First-principles data

[r2SCAN+U shifted to the HSE06 gap] V4O5F7 (#1): threshold energy for direct absorption of 1 per micrometer = 2.99 eV, calculated absorption onset energy minus bandgap = 0.08 eV, threshold energy for direct absorption of 10 per micrometer = 3.34 eV, direct absorption coefficient at 589 nm = 0.00 per μm, ideal solar cell efficiency for a 0.5 μm thick absorber with direct absorption only = 4.2 %
[r2SCAN+rVV10] K2NiAs2 (#63): electron effective mass for density of states calculations = 1.4 m0, effective density of states in the conduction band at 300 K = 4e+19 cm⁻³, splitting between the lowest and second-lowest conduction bands = 0.09 eV, mh* = 1.5 m0, hole density-of-states effective mass = 7.5 m0, effective density of states in the valence band at 300 K = 5.1e+20 cm⁻³
[r2SCAN+rVV10] Nb2NiSe4S2 (#12): absolute value of eQV_zz/h at the niobium nucleus = 32.5 MHz, highest-frequency Nb NQR line = 5.23 MHz, Vzz(S) = 4.91 ×10²¹ V/m², quadrupole asymmetry parameter for sulfur = 0.20, absolute value of eQV_zz/h at the sulfur nucleus = 8.24 MHz, highest-frequency S NQR line = 4.15 MHz
[r2SCAN+U] CaYV2O6 (#4): ΔEf = -3.13 eV/atom